Simulation summary

Formula & Symmetry & Theory & Frequency of the strongest IR mode [cm^-1] & IR intensity of the most intense mode [km/mol] & IR intensity summed over all modes [km/mol] & Maximum polar-mode LO frequency ωLO [cm^-1] \\
\hline
aluminum titanium oxide AlTi2O5 & Cmcm & PBEsol+U & 464 & 3043 & 9375 & 860 \\
Sr3Ga2N4 & Pnna & DFT (r2SCAN) & 398 & 1673 & 8262 & 647 \\
Sc-Nb-Pt-Sn compound ScNbPt2Sn2 & Pmn21 & DFT (r2SCAN) & 210 & 196 & 1270 & 263 \\
Na2LiBe2F7 & P-421m & DFT (r2SCAN) & 929 & 821 & 3601 & 1026 \\
calcium hexafluoroplatinate(IV) & R-3 & DFT (r2SCAN) & 561 & 876 & 1997 & 648 \\
YP5 & P21/m & DFT (r2SCAN) & 477 & 193 & 783 & 484 \\
KAl(BH4)4 & Fddd & DFT (r2SCAN) & 2507 & 574 & 5684 & 2581 \\
As2TeSe2 & C2/m & r2SCAN+rVV10 and r2SCAN & 52 & 641 & 2436 & 246 \\